{"compound": "β-silicon nitride(0001) slab", "system": "t_film = 5.8 Å", "method": "DFT-PBE", "calculated bandgap energy [eV]": 2.3, "experimental value": "bulk Si3N4 (amorphous): band gap = 5.0 eV (298 K)"}
{"compound": "Ge2SiC(010) slab", "space_group": "Cm", "system": "t_film = 7.9 Å", "method": "DFT-PBEsol", "calculated bandgap energy [eV]": 0.0}
{"compound": "Al2O3", "system": "(0001) film, about 13 Å thick, with In for the outermost Al", "method": "DFT-r2SCAN", "calculated bandgap energy [eV]": 2.5}
{"compound": "chalcopyrite silver indium diselenide(110) slab", "system": "t_film = 8.8 Å", "method": "HSEsol", "calculated bandgap energy [eV]": 1.9, "experimental value": "bulk AgInSe2 (chalcopyrite, I-42d): band gap = 1.24 eV (direct)"}
{"compound": "SnSiO4", "space_group": "P21212", "system": "(010) surface, 4.9 Å film", "method": "PBE0@PBE", "calculated bandgap energy [eV]": 5.6}
{"compound": "HfZr2SnSe8 (hafnium zirconium tin selenide)", "space_group": "C2/m", "system": "isolated sheet, 2-layer", "method": "DFT (LDA)", "calculated bandgap energy [eV]": 0.0}
{"compound": "Ge5SiAsP5", "space_group": "Cm", "system": "isolated sheet, number of layers: 1", "method": "DFT (LDA)", "calculated bandgap energy [eV]": 1.5}
{"compound": "Rb2N2O3Se2S", "space_group": "Pm", "method": "HSE06@PBE", "calculated bandgap energy [eV]": 2.0}